rhombohedral ordered InTe₀.₅Se₀.₅ (R3m), -4.5% biaxial strain in the (0001) plane, other dimensions held by PBE+D3(BJ) -> ⟨d_NN⟩ 2.710 angstrom, shortest bond length from Te to its first coordination sphere 2.786 angstrom, longest Te bond length in the first coordination shell 2.786 angstrom
trigonal LuCuAsI (P3m1), on the lattice of LuCuPI by PBEsol -> ⟨d_NN⟩ 2.459 angstrom, average distance from the As site to its first coordination shell 2.273 angstrom
tetragonal Ni₉Al₂Ge (P4/mmm), +2.25% biaxial strain in the (100) plane, other dimensions held by PBEsol -> ⟨d_NN⟩ 2.513 angstrom, shortest bond length from Ni to its first coordination sphere 2.512 angstrom, longest Ni bond length in the first coordination shell 2.555 angstrom
monoclinic LaScTa₂O₈ (Cm), +1.5% uniaxial strain along [001], other dimensions held by PBEsol -> ⟨d_NN⟩ 1.985 angstrom, shortest bond length from Ta to its first coordination sphere 1.837 angstrom, longest Ta bond length in the first coordination shell 2.154 angstrom
orthorhombic PbCd₂S₃ (Cmmm), on the lattice of BaCd2S3 by PBEsol -> ⟨d_NN⟩ 2.658 angstrom, average distance from the Pb site to its 8 nearest neighbors 3.259 angstrom
trigonal GaAl₂P₃ (P3m1), on the lattice of GaAl2As3 by PBEsol -> ⟨d_NN⟩ 2.455 angstrom, average distance from the P site to its 4 nearest neighbors 2.457 angstrom
tin monoxide (SnO), two-dimensional crystal, +2.4% uniaxial strain along a shortest lattice vector by PBE -> ⟨d_NN⟩ 2.235 angstrom, geometric thickness (center to center of the outermost atoms) 2.353 angstrom, shortest bond length from O to its first coordination sphere 2.235 angstrom, longest O bond length in the first coordination shell 2.264 angstrom, resulting in-plane strain in the transverse direction -2.445 %
hexagonal ordered Hg₃P₀.₅As₀.₅ (P6̄m2), on the lattice of Hg6PSb by PBE+D3(BJ) -> ⟨d_NN⟩ 3.033 angstrom, average distance from the As site to its 6 nearest neighbors 3.061 angstrom
vacancy-ordered double perovskite cesium hexachloroplatinate (Fm3̄m), +1.5% biaxial strain in the (001) plane, other dimensions held by PBEsol -> ⟨d_NN⟩ 2.616 angstrom, shortest bond length from Cl to its first coordination sphere 2.323 angstrom, longest Cl bond length in the first coordination shell 2.323 angstrom
orthorhombic CrZn₃As₂Cl₂ (Cmm2), +6.75% shear strain between [010] and [001] by PBEsol -> ⟨d_NN⟩ 2.426 angstrom, shortest bond length from Cr to its first coordination sphere 2.438 angstrom, longest Cr bond length in the first coordination shell 2.824 angstrom
orthorhombic LuInSn (Imma), on the lattice of LuAlSn by PBE -> ⟨d_NN⟩ 2.948 angstrom, average distance from the In site to its 8 nearest neighbors 2.932 angstrom
tetragonal MoFe₂Al (I4/mmm), +2.25% biaxial strain in the (001) plane, other dimensions held by PBEsol -> ⟨d_NN⟩ 2.549 angstrom, shortest bond length from Fe to its first coordination sphere 2.549 angstrom, longest Fe bond length in the first coordination shell 2.550 angstrom